{"formula": "beryllium zinc selenide (BeZnSe2)", "sg": "R3m, no. 160", "case": "+3% uniaxial strain along [0001], other dimensions held", "xc": "DFT (r2SCAN)", "energy relative to the unstrained cell [meV/atom]": 7.841, "uniaxial stress, positive in tension [GPa]": 4.220}
{"formula": "ordered Mg0.2Zn0.8O", "sg": "I4/mmm, no. 139", "case": "+1.5% biaxial strain in the (100) plane, other dimensions held", "xc": "DFT (r2SCAN)", "mean distance to the nearest neighbour [Å]": 2.143, "shortest distance from O to its first shell of neighbours [Å]": 2.132, "longest distance from O to its first shell of neighbours [Å]": 2.192}
{"formula": "barium palladium nickel silicide (BaPdNiSi)", "sg": "R3m, no. 160", "xc": "hybrid DFT (HSE06)", "volume [Å³ per atom]": 21}
{"formula": "Re-Ir compound ReIr5", "sg": "Cmmm, no. 65", "case": "+3% biaxial strain in the (001) plane", "xc": "PET-OMAD-S (machine-learned potential)", "remark": "without LO-TO splitting", "highest zone-center phonon [cm⁻¹]": 186}